Simulation summary

- cubic indium oxide, Mo-on-In substitution, charge +1, spin 1, on the In site with 6 O at a mean 2.19 Å, about C2 symmetry, nucleus: In with 6 O at 2.17 to 2.27 Å, 3.38 Å from the atom with the most spin, mean of 2 alike: hybrid DFT (HSE06) CQ(¹¹⁵In) 178 MHz, asymmetry parameter of the electric-field-gradient (EFG) tensor 0.25, Voronoi spin population of the atom 0.009 electrons, Ns↑ − Ns↓ in the atom's PAW sphere 0.007 electrons, net p-electron spin within the atom's projector augmented-wave sphere 0.003 electrons, d-orbital spin population in the atom's PAW sphere 0.001 electrons